monoclinic copper(I) sulfide [P2_1, No. 4], element: Cu, temperature: 600, vacancies: 0 by PET-MAD corrected by r2SCAN+rVV10, by classical dynamics → log₁₀ D*_Cu (600 K, perfect crystal, value or upper limit) -5.08 log₁₀ of cm²/s, log₁₀ Cu-ion conductivity (or upper bound) of the defect-free crystal at 600 K from MD with a DFT-corrected potential 0.35 S/cm, Ea for Cu diffusion (perfect lattice, DFT-corrected MLIP-MD) 0.20 eV